DFT results

With rev-vdW-DF2, we obtain for C on Se's site in free-standing monolayer GaSe (remark: a lower bound, as the guest's own compounds aren't counted; not checked against measurements) an E_f (q = 0), Ga-rich, μ_C from graphite of 2.99 eV and an E_f (q = 0), Se-rich, μ_C from graphite of 4.05 eV.

Calculations on a H–Sn defect pair (H_{i}–Sn_{Si}) in c-Si (charge 0, spin 1/2, about C3v symmetry, nucleus: Si with 1 H at 1.56 Å, 3 Si at 2.34 to 2.35 Å and 1 Sn at 2.83 Å, 2.83 Å from the atom with the most spin) with r2SCAN on HSE06 geometries (remark: this charge is never the stable one; sensitive to the k-mesh) yield an integrated spin magnetization in the atom's Voronoi volume of 0.058 electrons.

Calculations on *AlBr3 → *AlBr2 + *Br on Al3Ta(110) (Al-terminated) with rev-vdW-DF2 yield a length of the breaking Al-Br bond in the transition state of 4.97 Å, an imaginary frequency of the transition state (magnitude, rigid slab) of 15 cm⁻¹, a q_ads(TS), net Bader charge of -1.18 e and a ΔE_ZPE‡ for the forward reaction of -0.01 eV.

Calculations on an isolated pair of neutral Rb and Tl atoms (lowest electronic state found, head-on collision, by centre-of-mass energy) with scalar-relativistic LDA (remark: not checked against measurements) yield a classical turning point at 300 eV of 0.973 Å, a classical turning point at 1000 eV of 0.722 Å and a classical turning point at 3000 eV of 0.525 Å.

Calculations on a 4-atom Ag cluster on Mo(110) (unreacted with the surface) with RPBE (remark: the same calculation in r2SCAN+rVV10 missed its lab check) yield an energy of the heaped or upright form less the flat-lying form of 0.79 eV.

Calculations on Rh(CH3C(O)CHC(CH2)O)(acac) adsorbed on Rh(111) precovered with 2.5 I per nm² (1.57 nm² cell, acac: acetylacetonate) with RPBE//rev-vdW-DF2 (remark: the same calculation in rev-vdW-DF2 missed its lab check on clean surfaces) yield a ΔE_form (ref. Rh(s), CH4(g), H2O(g), H2(g)) of 14.85 eV and an E_ads − E_ads(clean surface), positive if weaker of 0.64 eV.

With DFT (r2SCAN), we obtain for an O atom (bonded to 3 In at 2.06 to 2.15 Å) in amorphous In-Zn oxide (In:Zn = 2:1) (defect-free, quenched sample 1) (remark: such values missed their lab check; a learned potential made the glass) an electric quadrupole coupling constant C_Q of the O-17 nucleus of 4.98 MHz and an electric-field-gradient (EFG) asymmetry η of 0.47.

With r2SCAN+rVV10, we obtain for a free-standing (001) film of 6 cation layers cut from polar orthorhombic (Pca21) ZrO2 (polar axis c, with 1 × (O replaced by NH) on each face per 27 Å² cell, faces named by its polarization as cut) (remark: not checked against measurements) a relative energy of the parent bulk polymorph, referenced to bulk monoclinic P21/c of 34.8 meV per cation.

Calculations on the open step along [11-2] on the (111) surface of Al3Sc (L12 structure, unreconstructed, one layer high, from the vicinal (243) surface with terraces 8.6 Å wide, second lowest-energy edge termination in PBEsol at midway chemical potentials, whose least coordinated atom is Al with 6 neighbours, with 0.33 fewer Sc atoms per period than the crystal and its terraces would have, for the Al atom with 8 neighbours within 3.46 Å) with DFT (PBEsol) yield an outward displacement from the bulk position normal to the vicinal surface of -0.05 Å and a mean bond strain with respect to the bulk crystal of -1.4 %.

Calculations on the fifth intermediate in the aqueous cleavage of the Si-N bond of Si(NH2)2(OH)-NHSiH3 (a cluster model of silicon nitride) by water (helped by acetic acid) (3 further explicit waters, etchant at 1 mol/L, associative path; at this point: adduct) with B3LYP-D4/C-PCM yield an interatomic distance r(Si-N) for the bond to the departing group of 1.794 Å.

Calculations on an O atom (bonded to 2 Hf at 2.00 to 2.03 Å and 1 Ru at 2.32 Å; 2.4 Å into the amorphous HfO2 from the electrode's outer plane) in a stack of a-HfO2 between ruthenium (0001) contacts with LAK ΔSCF on r2SCAN geometries (remark: atoms' shifts narrowly missed their lab check; one small model of the interface; the stack has a lower, rebuilt form; the shift's zero is unsure by a few tenths of an eV) yield a core-level shift (CLS) of O 1s from its mean binding energy in amorphous HfO2 between 3 and 5.5 Å from the metal of -0.17 eV.

With DFT (PBEsol), we obtain for the band of the bend of OH bonded to Hf and Si (one mode per cell) at the reacting site before the step O-HfCl3* + NH3 → O-HfCl2(NH2)* + HCl (earlier: HfCl4 binds at O-H and loses Cl as HCl) on alpha-cristobalite SiO2 (101) surface carrying 4.9 × 10¹⁴ single silanols/cm² (lateral cell size 1.6 nm²) (remark: not checked against measurements) an IR band intensity per simulation cell (electric field along the surface normal) of 79 km/mol.

With HSE06 ΔSCF on r2SCAN+rVV10 geometries, we obtain for a C atom (bonded to 3 H and In; one of 3 alike) of intact adsorbed InMe3 on am-Al2O3 with a surface OH concentration of 7.2 per nm² (at a coverage of 0.90/nm²) (remark: its lab check passed, but had no case like this; one small patch, and a learned potential made the glass; the surface is metastable, as it has a lower form; at best metastable, as a reacted form is lower; a bond of the surface opens) a C 1s BE (vs. E_vac of the adsorbate-free surface, one-point calibration to experiment) of 287.94 eV.

With rev-vdW-DF2, we obtain for CHC(CH)CH adsorbed on Si-terminated hexagonal MoSi2(10-11) (remark: this method missed its lab check) an E_f (vs. CH4(g), H2(g)) of 3.93 eV.

Calculations on substitutional N at the O site in amorphous InGaZnO4 (threefold O site in the pristine host, with Zn at 1.96 Å and In at 2.03 and 2.08 Å) with DFT (r2SCAN) (remark: a learned potential made the glass; not checked against measurements, and a related check on crystals missed; a single hole may be bound too weakly; one site in one model; the holes would rather be in the valence band) yield a (+1/0) level's depth below the conduction band minimum of 1.32 eV and a (+1/0) level relative to the valence band maximum of -0.06 eV.

With DFT (r2SCAN), we obtain for interstitial Mg (Mg_{i}) diffusion in hafnon (HfSiO4) (path: the lowest for long-range travel along one line, charge +2) (remark: not checked against measurements) a diffusion energy barrier of 0.34 eV, an activation volume for migration (positive when the barrier increases with pressure) of 1.4 Å^3, a strain derivative of the migration barrier for biaxial strain in the (001) plane (tensile positive) of -55 meV/% and a dE_m/dε (uniaxial stress ∥ [100], tensile ε > 0) of -26 meV/%.

With transition-state theory on rev-vdW-DF2//r2SCAN+rVV10, we obtain for the reaction Cl* + H* → HCl(g) (recombinative desorption) at the two atoms of one dimer (Ge-Cl and Ge-H) on otherwise bare Ge(001)-(2×1) strained +1.5% in plane (2.64 nm² slab cell) (remark: r2SCAN+rVV10 missed its lab check on barriers; the products lie above the transition state) a log₁₀ of the first-order rate constant for barrier crossing at 300 °C, in s⁻¹ of 1.5, a log₁₀ of the first-order rate constant for barrier crossing at 400 °C, in s⁻¹ of 3.2 and a log₁₀ of the first-order rate constant for barrier crossing at 500 °C, in s⁻¹ of 4.5.

With a collision-limit estimate on ωB97M(2)//PBE0-D3(BJ), we obtain for the gas-phase reaction SiCl3(NMe2) → SiCl3 + NMe2 (remark: not checked against measurements) an upper-limit estimate of log10(k_∞ / s⁻¹) at T = 200 °C of -26.3, an upper-limit estimate of log10(k_∞ / s⁻¹) at T = 300 °C of -18.3 and an upper-limit estimate of log10(k_∞ / s⁻¹) at T = 400 °C of -12.7.

Calculations on an O atom (bonded to 3 In and 1 Zn at 2.13 to 2.19 Å) in amorphous In-Zn oxide (In:Zn = 5:1) (defect-free, quenched sample 2) with LAK on r2SCAN geometries (remark: such values missed their lab check; a learned potential made the glass) yield an electric quadrupole coupling constant C_Q of the O-17 nucleus of 2.91 MHz.

Calculations on the gas-phase DI process e⁻ + TeO2(OH) → 2e⁻ + TeO2⁺ + OH with CCSD(T)//ωB97X-D3(BJ) (remark: not checked against measurements; spin-contaminated) yield a reaction threshold energy from thermochemistry at 0 K of 12.32 eV.

Calculations on a single F atom on freestanding pristine 1L h-BN with RPBE-D3(0) on r2SCAN+rVV10 geometries (remark: barely checked against measurements) yield an atomic binding energy at the strongest binding site (free-atom reference, exothermic positive) of 1.80 eV and an energy relative to ½ F2 (at its deepest site) of -0.82 eV.

Calculations on SiCl/Ru(0001) (simulation cell of 1.02 nm² in the surface plane) with optB88-vdW//rev-vdW-DF2 (remark: at best metastable in rev-vdW-DF2; a forced packing, past saturation) yield an average formation energy ΔE_form per adsorbed species at 15.7 adsorbates/nm², with gaseous SiH4, HCl and H2 as references of 0.00 eV.

With HSE06 on r2SCAN geometries, we obtain for interstitial Mo in a-C:H (36 at.% H) (total charge 0, sample mean over the set of cells) (remark: not checked against measurements; the glass is a bond-switching model; an electronic state is unsure; a lower path may be missing) an effective migration barrier over 10 Å, measured from the lowest site of 4.52 eV.

With r2SCAN+rVV10, we obtain for a C atom (bonded to H, C and N, and to Ta of the surface; one of 2 alike) of intact adsorbed pyridine on clean cubic TaN(100) in a distorted geometry (at a coverage of 0.65/nm²) (remark: the thin slab distorts; the surface is metastable, as it has a lower form) a length of the C–H bond of 1.09 Å, a r(C-C) of 1.37 Å, a length of the C–N bond of 1.41 Å, a C–Ta(surf) bond length of 2.77 Å and a z − z(top heavy atom of the adsorbate-free surface) of 1.8 Å.

Calculations on the reaction W(CH3C(CH2)(CH3)N)((CH3)3CN)* → W((CH3)3CN)* + CH3C(CH2)(CH3)N* on Si-terminated tetragonal WSi2(112) with r2SCAN+rVV10//rev-vdW-DF2 (remark: the same calculation in rev-vdW-DF2 missed its lab check; the saddle has no imaginary mode on a rigid slab) yield an E_a from the adsorbed reactant of 1.74 eV.

With HSE06 (relaxed in HSE06), we obtain for O interstitial in amorphous In-Ga-Zn-O (In:Ga:Zn = 3:1:2) (at a site where it rests at charge 0 as a peroxide ion, with O bonded to Ga at 1.95 Å, Zn at 2.38 Å, and O bonded to Zn at 1.98 Å, In at 2.40 Å, In at 2.50 Å) (remark: a learned potential made the glass; not checked against measurements, and a related check on crystals missed; the RPA puts such levels lower in energy; one site in one model; includes a lasting rearrangement of the glass) a (0/−2) level's depth below the conduction band minimum of 0.68 eV.

With PBE0-D3(BJ)//ωB97X-D3(BJ), we obtain for the MoOF4···SiH(OSiH3)3 pre-reactive complex leading to Mo(Si(OSiH3)3)(OH)F4 in the gas phase (singlet; second reactant: a molecular model of a hydride; surface modeled: silica) (remark: not checked against measurements) an enthalpy relative to the separated reactants at 298 K of -50.9 kJ/mol.

Calculations on tetrakis(dimethylamido)zirconium adsorbed on a full inhibitor layer of aniline (bound by aniline → C6H6N* + ½ H2; 4.5 per nm²) on bare TiN(100) (1.78 nm² cell) with rev-vdW-DF2//r2SCAN+rVV10 (remark: not checked against measurements; its electronic state is in doubt) yield a molecular adsorption energy (negative if bound) of -0.58 eV.

Calculations on a regular O atom near the interface of amorphous HfO2 on amorphous InGa3Zn2O8 (4.0 Å into the amorphous InGa3Zn2O8 from interface 2, total charge +1, reaction: O-H → H on another O, sought towards the channel's middle) with HSE06 + transition-state theory with a kT/h prefactor (remark: one path at one site in one model; not checked against measurements) yield a log10 of the forward rate constant (s⁻¹) from the ZPE-corrected barrier at 125 °C of -1.3 and a log10 of the forward rate constant (s⁻¹) from the ZPE-corrected barrier at 400 °C of 4.7.

With B2GP-PLYP-D3(BJ)//ωB97X-D3(BJ), we obtain for the gas-phase dissociation InH2(OSiMe3) → InH(OSiMe3) + H (remark: not checked against measurements) a ΔE_diss(0 K) of 2.82 eV.

With DFT (r2SCAN), we obtain for an O atom (neighbours Zn at 1.90 Å (which has 3 O), Zn at 1.92 Å (4 O), Zn at 2.01 Å (4 O), Zn at 2.04 Å (4 O); 2.4 Å from the defect) at an O vacancy (charge +2; the missing O was bonded to 4 Zn; nearest metals Zn at 1.9 Å, Zn at 2.3 Å, Zn at 2.3 Å, Zn at 2.6 Å and Zn at 3.1 Å) in amorphous InZnO_x (In/Zn = 1/5) (remark: not checked against measurements; a learned potential made the glass; without the cell's charged background, about 0.2 eV higher per unit of positive charge; with the core hole its sign may differ) an O 1s binding energy shift without final-state effects, relative to the O average in the defect-free film of -0.04 eV and an initial-state ΔBE(O 1s) vs. the same atom without the defect of 0.85 eV.

With rev-vdW-DF2, we obtain for an adsorbed acac layer on Co/Si-terminated CoSi(100) (1.56 nm² cell, acac: acetylacetonate) (remark: not checked against measurements) an average formation energy ΔE_form per adsorbed species at 5.1 adsorbates/nm², with gaseous CH4, H2O and H2 as references of 5.14 eV.